Computed values

According to binary-encounter-Bethe (BEB) theory on G0W0 levels//ωB97X-D3(BJ), gaseous Sb(NH2)3 (name: triamidoantimony) (remark: not checked against measurements) has a 10 eV total electron ionisation (EI) cross-section of 0.299 Å², a 12 eV total electron ionisation (EI) cross-section of 1.19 Å², a 15 eV total electron ionisation (EI) cross-section of 2.87 Å², a 20 eV total electron ionisation (EI) cross-section of 5.76 Å², a 30 eV total electron ionisation (EI) cross-section of 9.73 Å² and a 50 eV total electron ionisation (EI) cross-section of 12.8 Å².